crystal	symmetry	case	theory	result
W6MoN7	P-6m2	+3% biaxial strain in the (11-20) plane	DFT-r2SCAN	D(E) averaged from about 0.4 eV below to about 0.4 eV above E_F 0.527 states/eV per atom; strain energy E_s 31.38 meV atom⁻¹; mean in-plane normal stress in the tension-positive convention 14.53 GPa
InCuO	P4222	-	WC	D(E) averaged from about 0.4 eV below to about 0.4 eV above E_F 0.304 states/eV per atom
trigonal W3NbS2Se6	#156	(0001)-plane biaxial strain: +3.6%, cell clamped out of plane	r2SCAN+rVV10	D(E) averaged from about 0.4 eV below to about 0.4 eV above E_F 0.216 states/eV per atom
cubic PtCr3N	#221	FM ordering	DFT-PBEsol	D(E) averaged from about 0.4 eV below to about 0.4 eV above E_F 1.233 states/eV per atom; degree of spin polarisation around E_F 1.87 %; largest single-site spin moment (m_max) 0.223 μB